Calculated properties

trigonal C₃Ta₂Zr [P3̄m1], (101̄0) facet, 8.3 Å film
functional: SCAN
near-Fermi-level density of states (DOS, window half-width ≈ 0.2 eV): 0.299 states/eV per atom

tetragonal Ru₃Ta₂Ti [P4/mmm], (101) facet, 8.7 Å film
functional: GGA-PBEsol
near-Fermi-level density of states (DOS, window half-width ≈ 0.2 eV): 0.766 states/eV per atom